Simulation summary

1. Mg3In2Se6 (R3): r2SCAN + SOC undoped conductivity σ divided by scattering time τ at 900 K 0.00060 ×10¹⁸ per Ω m s
2. MoO3 (Cmcm): HSE06 + SOC undoped conductivity σ divided by scattering time τ at 600 K 0.00051 ×10¹⁸ per Ω m s, undoped conductivity σ divided by scattering time τ at 900 K 0.027 ×10¹⁸ per Ω m s
3. AgAsS (Pnma): HSE06 + SOC intrinsic c-axis conductivity per unit relaxation time (σc/τ) at T = 300 K 7.6e-06 ×10¹⁸ per Ω m s, intrinsic c-axis conductivity per unit relaxation time (σc/τ) at T = 600 K 0.0064 ×10¹⁸ per Ω m s, intrinsic c-axis conductivity per unit relaxation time (σc/τ) at T = 900 K 0.079 ×10¹⁸ per Ω m s
4. Ba5P4 (Cmce): r2SCAN + SOC (remark: The undoped crystal's own electrons and holes change the coefficient by 10 μV/K or more up to 10¹⁸ per cm³ at 900 K, and the second set's often at heavier doping and lower temperature too. Those values hang on the gap, and on giving electrons and holes the same relaxation time. r2SCAN usually makes a gap too narrow. HSE06 gives these bands a gap of 1.52 eV) undoped conductivity σ divided by scattering time τ at 600 K 0.00021 ×10¹⁸ per Ω m s, undoped conductivity σ divided by scattering time τ at 900 K 0.013 ×10¹⁸ per Ω m s